Computed values

| formula | system | theory | remark | standard potential E° vs. SHE [V] |
|---|---|---|---|---|
| half-reaction [Co(C2O4)(H2O)4]⁺(aq) + e⁻ → [Co(C2O4)(H2O)4](aq) | ligand, in any protonation state: oxalate | PBE0-D3(BJ)/SMD//B3LYP-D4 with no outer waters and a literature proton hydration energy | the same calculation in ωB97M-V/SMD missed its lab check; the method's mean absolute error on like measurements is 0.38 V | 1.96 |
| reduction [WOF4(OH)]⁻ + H⁺ + e⁻ = [WOF4(H2O)]⁻ in aqueous solution | - | ωB97M-V/SMD//B3LYP-D4 with 12 explicit outer waters | the method's mean absolute error on like measurements is 0.19 V | 0.01 |
| reduction [GeF2(OH)3]⁻ + 2 H⁺ + 2 e⁻ → [GeF2(OH)]⁻ + 2 H2O in aqueous solution | - | r²SCAN-D4/SMD//B3LYP-D4 with no outer waters | the same calculation in ωB97M-V/SMD missed its lab check; the method's mean absolute error on like measurements is 0.26 V | -0.26 |
| aqueous reduction reaction [VO2F(OH)]⁻ + H2O + H⁺ + e⁻ ⟶ [VOF(OH)2(H2O)]⁻ | - | ωB97M-V/SMD//B3LYP-D4 with no outer waters | this method missed its lab check; the method's mean absolute error on like measurements is 0.49 V | 0.45 |